Within RPBE-D3//r²SCAN+rVV10, CoCp(CO)2 adsorbed on α-cristobalite SiO2(101) with 4.9 single silanols per nm² (coverage 0.61 per nm², intact) (remark: the same calculation in r2SCAN+rVV10 missed its lab check) is found to have an E_ads (negative for stable adsorption) of -0.73 eV.
pyridine adsorbed on hydroxylated monoclinic HfO2(001), with 7.6 bridging OH per nm² (undissociated, 0.95 molecules/nm²) was studied in RPA+rSE@PBEsol//r²SCAN+rVV10 (remark: not checked against measurements), where its E_ads (negative for stable adsorption) equals -1.13 eV.
Within rev-vdW-DF2//r²SCAN+rVV10, SiH(NMe2)3 adsorbed on amorphous Al2O3 with 7.2 OH per nm² (undissociated, 0.90 molecules/nm²) (remark: not checked against measurements; one small patch, and a learned potential made the glass; the surface is metastable, as it has a lower form) is found to have an E_ads (negative for stable adsorption) of -1.26 eV.
Within rev-vdW-DF2//r²SCAN+rVV10, atomic F adsorbed on Si(111), with one F on each top Si atom (areal density of adsorbates: 0.87 nm⁻²) (remark: not checked against measurements; an idealized termination; a bond of the surface opens) is found to have an E_ads (negative for stable adsorption) of -3.64 eV and an adsorption energy relative to ½ F2 of -2.46 eV.
Within rev-vdW-DF2, Mo(C6H6)2 adsorbed on H-precovered Mo(110) with 4.6 H atoms per nm² (slab cell with a surface area of 1.75 nm²) (remark: this method missed its lab check on clean surfaces) is found to have an adsorption energy (negative values indicate binding) of -1.97 eV and an adsorption energy penalty vs. the clean surface (positive = weaker binding) of 0.06 eV.
Within r²SCAN+rVV10, TaF5 adsorbed on bare Ru(0001) (coverage 0.99 per nm², intact) (remark: this method missed its lab check; counts from the monomer, though the vapour can be largely dimers) is found to have an E_ads (negative for stable adsorption) of -1.39 eV.
NH3 adsorbate on a bare β-Si3N4(10-10) slab (undissociated, 0.76 molecules/nm²) was studied in RPA@PBEsol//r²SCAN+rVV10 (remark: not checked against measurements), where its E_ads (negative for stable adsorption) equals -2.06 eV.